DFT results

- NiAl (Pm-3m), Cr-for-Al substitution: RPBE μ_Cr of the defect atom (local, > 0 if aligned with the cell moment) 2.83 μB
- InGaZnO4 (P2/m), complex of a F-for-O substitution and a F interstitial, Ga and Zn ordered in rows, charge +2, spin 1, on the O site with 2 Ga and 2 Zn at a mean 1.99 Å, about C1 symmetry, nucleus: O with 1 Ga at 1.82 Å and 2 Zn at 2.10 to 2.13 Å, 5.79 Å from the atom with the most spin: PBEsol on HSE06 geometries (remark: the defect's images may have set the spin's place) ¹⁷O A_iso -15.5 MHz, ¹⁷O dipolar hyperfine coupling T (A∥ = a_iso + 2T) -30.3 MHz, ¹⁷O NQCC -4.75 MHz, local spin population from Voronoi analysis 0.395 electrons
- BH3(ads) → BH2(ads) + H(ads) on the Mo(111) surface: optB88-vdW//rev-vdW-DF2 (remark: not checked against measurements) energy change of the surface reaction, each species adsorbed on its own -0.23 eV
- α-GaN, Ni interstitial, net spin moment: 1 μB for charge +1, 0 μB for charge 0: r²SCAN (remark: from an extrapolated curve; such barriers missed their lab check, and real ones can be far lower) E_b,p (classical, CC diagram, q = 0 before capture) 0.44 eV
- CH3CH2CH2CH(ads) → CH3CH2CH2C(ads) + H(ads) on Si-terminated NbSi2(10-12): harmonic transition-state theory on r²SCAN+rVV10//rev-vdW-DF2 (remark: the same calculation in rev-vdW-DF2 missed its lab check on barriers) log10 k_fwd (s⁻¹) at 200 °C 7.9, log10 k_fwd (s⁻¹) at 300 °C 8.8, log10 k_fwd (s⁻¹) at 400 °C 9.4, common logarithm of the rate constant of the back reaction in s⁻¹ per site, at 300 °C and unit coverages 5.8
- alpha-quartz SiO2 (P3221), Os on Si's site, net spin 3 μB at charge -1 and 2 μB at charge -2, in a metastable form at charge -1: HSE06 (remark: such energies were too low in their lab check) vertical photoluminescence energy for electron capture at charge -1 0.98 eV, optical ionization energy (vertical) for electron detrapping from charge -2 3.62 eV, E_em for hole capture at q = -2 (vertical, if radiative) 4.21 eV, vertical photoionisation energy for hole release from charge state -1 6.85 eV
- gaseous MoI5, name: molybdenum pentaiodide: ωB97M-V without VV10//ωB97X-D3(BJ) (remark: not checked against measurements) static isotropic electronic polarizability α_iso 34.8 Å^3
- Cu(100) with 1.0 Cl per nm² on its terrace, etch step *CuCl + *Cl → CuCl2(g) (the Cu is an adatom, and takes Cl from the terrace), 1.01 nm² cell: RPBE//r²SCAN+rVV10 (remark: not checked against measurements; a higher saddle may lie on the way) forward activation energy 0.15 eV, reverse barrier from the adsorbed products 0.29 eV
- diamond cubic Si (Fd-3m), complex of Zn on a lattice site and a Li interstitial, charge -1, atom: Si with 3 Si at 2.34 to 2.37 Å, 1 Zn at 2.40 Å and 1 Li at 2.63 Å, 2.4 Å from the defect: PBEsol ΔSCF on r²SCAN geometries (remark: such values missed their lab check; one k-point can split like atoms by about 0.3 eV; the frozen core may make Si's shifts 10 to 20% too large) Si 2p core-level shift relative to the perfect crystal -0.75 eV
- a-Ta2O5 with a surface OH coverage of 4.7 per nm², MoO2Cl2 adsorbed on a full inhibitor layer of aniline (bound by aniline + OH* → C6H6N* + H2O; 3.9 per nm²), less one molecule per cell,, 1.27 nm² supercell: transition-state theory on HSE06-D3(BJ)//r²SCAN+rVV10 (remark: not checked against measurements; one patch of a glass that a learned potential made; the slab has a lower form; with estimated vibrations) Arrhenius E_a for molecular desorption at 400 °C 0.74 eV, base-10 logarithm of the rate constant for desorption of the intact molecule in s⁻¹ at 250 °C 10.5, base-10 logarithm of the rate constant for desorption of the intact molecule in s⁻¹ at 400 °C 12.2, base-10 logarithm of the rate constant for desorption of the intact molecule in s⁻¹ at 550 °C 13.2
- single K atom on freestanding pristine monolayer WS2 in the 1H phase, at the site where it adsorbs: r²SCAN+rVV10 (remark: the spin state depends on the k-mesh) local magnetic moment on the K atom from Hirshfeld partitioning 0.00 μB, net spin magnetization 1 μB
- the reaction Co(CH3C(O)CHC(CH2)O)* → Co* + CH3C(O)CHC(CH2)O* on Co/Si-terminated CoSi(100): rev-vdW-DF2 (remark: DFT didn't follow the whole path) cobalt-oxygen distance in the activated complex (bond being broken) 2.04 Å, magnitude of the imaginary vibrational wavenumber at the saddle point, slab kept rigid 99 cm^-1, net Bader charge of the adsorbate at the transition state -0.92 e, zero-point vibrational energy correction to the forward reaction barrier -0.05 eV